{"compound": "rock-salt RaSe", "space_group": "Fm-3m", "method": "r2SCAN+rVV10", "density [g cm⁻³]": 6.43, "cohesive energy per atom [eV/atom]": 4.44, "experiment": "density = 6.43 g/cm³"}
{"compound": "N2 Os1 Re4 Ti1", "space_group": "P-6m2", "system": "no spin", "method": "DFT (r2SCAN)", "density [g cm⁻³]": 17.38, "cohesive energy per atom [eV/atom]": 7.09, "DOS at the Fermi level [per eV per atom]": 0.404}
{"compound": "Ge1 Li2 Mg1 O4", "space_group": "Pc", "method": "DFT (r2SCAN)", "density [g cm⁻³]": 3.35, "E_hull (compound itself excluded from the hull) [meV per atom]": -15, "cohesive energy per atom [eV/atom]": 4.87}
{"compound": "F4 Ni1 Pb3", "space_group": "P-43m", "method": "r2SCAN+U", "density [g cm⁻³]": 8.54, "E_hull (compound itself excluded from the hull) [meV per atom]": 552, "DOS at the Fermi level [per eV per atom]": 0.20}
{"compound": "Al1 C4 Ta3 Ti2", "space_group": "P-6m2", "method": "DFT (r2SCAN)", "density [g cm⁻³]": 9.88, "E_hull (compound itself excluded from the hull) [meV per atom]": 35, "cohesive energy per atom [eV/atom]": 7.51, "DOS at the Fermi level [per eV per atom]": 0.36}
{"compound": "Ce1 S1", "space_group": "Fm-3m", "method": "DFT-PBE", "density [g cm⁻³]": 6.22, "E_hull (compound itself excluded from the hull) [meV per atom]": -271, "cohesive energy per atom [eV/atom]": 5.77, "DOS at the Fermi level [per eV per atom]": 1.80, "experiment": "density = 5.88 g/cm³ (293 K), cohesive energy = 288.83 kcal/mol"}
{"compound": "gamma-CuBr", "method": "DFT (r2SCAN)", "density [g cm⁻³]": 5.27, "E_hull (compound itself excluded from the hull) [meV per atom]": 48, "cohesive energy per atom [eV/atom]": 2.94, "experiment": "density = 5.05 g/cm³, cohesive energy = 132.8 kcal/mol"}
{"compound": "orthorhombic LaScO3", "space_group": "Pnma", "method": "r2SCAN+rVV10", "density [g cm⁻³]": 5.83, "E_hull (compound itself excluded from the hull) [meV per atom]": -72, "cohesive energy per atom [eV/atom]": 7.30, "experiment": "density = 5.786 g/cm³ (perovskite, from unit-cell volume)"}
{"compound": "InAlO3", "space_group": "P63/mmc", "method": "DFT (r2SCAN)", "density [g cm⁻³]": 5.80, "E_hull (compound itself excluded from the hull) [meV per atom]": 32, "cohesive energy per atom [eV/atom]": 5.45}
{"compound": "As4 Ba5 Pd4", "space_group": "Immm", "method": "DFT-PBEsol", "density [g cm⁻³]": 6.73, "DOS at the Fermi level [per eV per atom]": 0.28}
{"compound": "Ca1 H4 N2", "space_group": "I-42d", "method": "DFT (r2SCAN)", "density [g cm⁻³]": 1.31, "E_hull (compound itself excluded from the hull) [meV per atom]": 74, "cohesive energy per atom [eV/atom]": 3.61, "experiment": "Ca1 H4 N2 (I41/amd): density = 1.73 g/cm³"}
{"compound": "NaCu2Si", "space_group": "P63/mmc", "method": "DFT (r2SCAN)", "density [g cm⁻³]": 4.00, "E_hull (compound itself excluded from the hull) [meV per atom]": 22, "cohesive energy per atom [eV/atom]": 3.45, "DOS at the Fermi level [per eV per atom]": 0.29}
{"compound": "K1 N5 Ta3", "space_group": "Cmcm", "method": "DFT-PBE", "density [g cm⁻³]": 9.59, "cohesive energy per atom [eV/atom]": 6.55, "DOS at the Fermi level [per eV per atom]": 0.35}
{"compound": "Br1 F1 Tl2", "space_group": "I4/mcm", "method": "r2SCAN+rVV10", "density [g cm⁻³]": 7.88, "E_hull (compound itself excluded from the hull) [meV per atom]": 57, "cohesive energy per atom [eV/atom]": 3.13}
{"compound": "Cu1 Se3 Th1 Tl1", "space_group": "Cmcm", "method": "r2SCAN+rVV10", "density [g cm⁻³]": 7.57, "E_hull (compound itself excluded from the hull) [meV per atom]": -22, "cohesive energy per atom [eV/atom]": 4.71}
{"compound": "Cs1 Fe2 P2", "space_group": "I4/mmm", "system": "no spin", "method": "DFT-PBE", "density [g cm⁻³]": 4.90, "cohesive energy per atom [eV/atom]": 4.02, "DOS at the Fermi level [per eV per atom]": 0.75}
{"compound": "Au1 Ba1 P1", "space_group": "P6_3/mmc", "method": "r2SCAN+rVV10", "density [g cm⁻³]": 7.98, "E_hull (compound itself excluded from the hull) [meV per atom]": -76, "cohesive energy per atom [eV/atom]": 4.23, "DOS at the Fermi level [per eV per atom]": 0.08}
{"compound": "Ca2PtIn", "space_group": "Fm-3m", "method": "DFT-PBE", "density [g cm⁻³]": 6.61, "cohesive energy per atom [eV/atom]": 3.50, "DOS at the Fermi level [per eV per atom]": 0.59}
{"compound": "Ca1 N4 Si2 Sr1", "space_group": "I-4", "method": "DFT (r2SCAN)", "density [g cm⁻³]": 3.96, "cohesive energy per atom [eV/atom]": 5.41}
{"compound": "grossite (CaAl4O7)", "method": "DFT-PBEsol", "density [g cm⁻³]": 2.89, "experiment": "density = 2.92 g/cm³ (monoclinic)"}
{"compound": "Ac1 S1", "space_group": "Fm-3m", "method": "DFT-PBE", "density [g cm⁻³]": 7.62, "E_hull (compound itself excluded from the hull) [meV per atom]": -172, "cohesive energy per atom [eV/atom]": 5.39, "DOS at the Fermi level [per eV per atom]": 0.56}
{"compound": "N5 Ni2 Th2 Y1", "space_group": "Immm", "method": "DFT (r2SCAN)", "density [g cm⁻³]": 9.29, "cohesive energy per atom [eV/atom]": 6.13, "DOS at the Fermi level [per eV per atom]": 0.234}
{"compound": "Ni1 O3 Zn1", "space_group": "R-3", "method": "DFT (r2SCAN)", "density [g cm⁻³]": 6.10, "E_hull (compound itself excluded from the hull) [meV per atom]": 23, "cohesive energy per atom [eV/atom]": 4.13}
{"compound": "NaCu3Ge2O6", "space_group": "C2/m", "method": "DFT (r2SCAN)", "density [g cm⁻³]": 5.69, "cohesive energy per atom [eV/atom]": 4.48}
{"compound": "BaCa4Te5", "space_group": "I4/m", "method": "r2SCAN+rVV10", "density [g cm⁻³]": 4.53, "E_hull (compound itself excluded from the hull) [meV per atom]": 38, "cohesive energy per atom [eV/atom]": 4.29}
{"compound": "Lu1 Pt2 Si2", "space_group": "I4/mmm", "method": "DFT (r2SCAN)", "density [g cm⁻³]": 12.33, "E_hull (compound itself excluded from the hull) [meV per atom]": 58, "cohesive energy per atom [eV/atom]": 6.01, "DOS at the Fermi level [per eV per atom]": 0.53}
{"compound": "Y2Ag", "space_group": "Pnma", "method": "DFT (r2SCAN)", "density [g cm⁻³]": 5.83, "E_hull (compound itself excluded from the hull) [meV per atom]": -6, "cohesive energy per atom [eV/atom]": 3.92, "DOS at the Fermi level [per eV per atom]": 0.89}
{"compound": "ScNi4As2", "space_group": "P42/mnm", "method": "DFT (r2SCAN)", "density [g cm⁻³]": 7.75, "E_hull (compound itself excluded from the hull) [meV per atom]": -20, "cohesive energy per atom [eV/atom]": 4.66, "DOS at the Fermi level [per eV per atom]": 0.62}
{"compound": "Au1 Mg1 Pt2", "space_group": "P2/m", "method": "DFT (r2SCAN)", "density [g cm⁻³]": 15.94, "E_hull (compound itself excluded from the hull) [meV per atom]": 81, "cohesive energy per atom [eV/atom]": 4.60, "DOS at the Fermi level [per eV per atom]": 0.37}
{"compound": "Ce1 Nb1 Si1", "space_group": "P4/nmm", "method": "DFT (r2SCAN)", "density [g cm⁻³]": 6.46, "E_hull (compound itself excluded from the hull) [meV per atom]": 25, "cohesive energy per atom [eV/atom]": 5.62, "DOS at the Fermi level [per eV per atom]": 0.94}
{"compound": "Cu1 Nb4 Sb2 Si1", "space_group": "I4/mcm", "method": "DFT (r2SCAN)", "density [g cm⁻³]": 8.45, "E_hull (compound itself excluded from the hull) [meV per atom]": 75, "cohesive energy per atom [eV/atom]": 5.31, "DOS at the Fermi level [per eV per atom]": 0.61}
{"compound": "La1 P2 Pt2", "space_group": "P4/nmm", "method": "DFT (r2SCAN)", "density [g cm⁻³]": 10.88, "E_hull (compound itself excluded from the hull) [meV per atom]": 96, "cohesive energy per atom [eV/atom]": 5.54, "DOS at the Fermi level [per eV per atom]": 0.27}